GeMoN4 [R3m] by r²SCAN => hole effective mass in the heaviest direction 0.78 m_0, energy separation to the next band at the valence band maximum 1.55 eV, minimum splitting between the top two valence bands near the VBM 1.37 eV, abs(E_v↑ − E_v↓) 0.00 eV
HfN [P63/mmc] by GGA-PBEsol => bulk modulus B_0 283 GPa [expt.: HfN (Fm-3m): bulk modulus 260 GPa]
BaOsIrB2 [I-4m2], gap: HSE06, wavelength: 248, period: 100, width: 30, height: 200 by Meep, on r²SCAN (remark: a lower bound) => WGP extinction ratio at 248 nm 65.0 dB
YMnCu4 [F-43m], (100) surface by r²SCAN => surface energy 1.53 J/m2
Ni3GaTeSe [P63mc] by r²SCAN => elastic shear modulus 23 GPa, E 59 GPa
ZnBe2Se3 [I-4m2], temperature: 300, grain: 20 by Boltzmann equation in r²SCAN+rVV10 => orientation-averaged phonon thermal conductivity at room temperature from r²SCAN Boltzmann transport calculations 23.08 W/m·K, 300 K lattice thermal conductivity (LTC) in the lowest-κ direction from r2SCAN Boltzmann transport calculations 14.97 W/m·K, highest-to-lowest directional ratio of lattice thermal conductivity κ_l at room temperature obtained by solving the BTE with r2SCAN force constants 1.81, average phonon broadening relative to mode frequency at room temperature from the BTE with the r2SCAN functional 0.54 %, Wigner coherence term as a fraction of the total lattice thermal conductivity at room temperature (r2SCAN, Boltzmann transport) 0.27 %, orientationally averaged lattice contribution to the thermal conductivity for a crystallite size of 20 nm at room temperature (vdW-corrected r2SCAN) 5 W/m·K
MnCoB2 [Pmn21] by GGA-PBEsol => volume per atom 7.8 Å3/atom
Ho6ReO12 [R-3] by r²SCAN => theoretical density 9.03 g cm⁻³, signed distance to the hull of all other phases (positive above) -13 meV/atom
Sn3SbAs2 [P-3m1] by r²SCAN+rVV10 => theoretical density 6.92 g cm⁻³, cohesive energy of the solid 3.27 eV per atom, Fermi-level density of states 0.322 per eV per atom
BaLaThCu3Sb4 [Cc] by r²SCAN+rVV10 => total magnetic moment per atom 0.00 μB/atom
SnTa2MoSe3S3 [P3m1] by r²SCAN => ΔH_f -0.92 eV per atom
SrMn2OTe2 [Pmmn] by r²SCAN+rVV10 => ΔH_f -1.52 eV per atom